| Crystal | Case | Method | Remark | Result |
|---|---|---|---|---|
| monoclinic hafnium(IV) oxide | vacancy–vacancy complex (V(O)–V(O)), charge 0, on the O site with 4 Hf at 2.14 to 2.25 Å, atom: Hf with 5 O at 2.04 to 2.21 Å, 2.2 Å from the defect | r2SCAN ΔSCF | such values missed their lab check, which had only other elements; the frozen core may make Hf's shifts 10 to 20% too large | core-level Hf 4f binding-energy shift (relative to the perfect crystal) -1.01 eV; initial-state part of the Hf 4f shift (relative to the perfect crystal) -0.41 eV; final-state (screening) part of the Hf 4f shift (relative to the perfect crystal) -0.60 eV |
| monoclinic HfO2(001) film on an amorphous SiO2 substrate | Hf atom (bonded to 6 O at 1.90 to 2.64 Å; 2.5 Å from the defect's centre; 0.8 Å into the monoclinic HfO2 from the interface) at an O vacancy (charge +1; spin moment 1 μB; 2.6 Å into the monoclinic HfO2 from the interface) in a stack | HSE06 ΔSCF | atoms' shifts narrowly missed their lab check; one small model of the interface; the mean of any spin-split line; includes a move of the unpaired electrons, which photoemission may not show; the frozen core made Hf's shifts 21% too large in test molecules | core-level Hf 4f binding-energy shift (relative to the mean line inside the monoclinic HfO2 without the defect) -0.10 eV |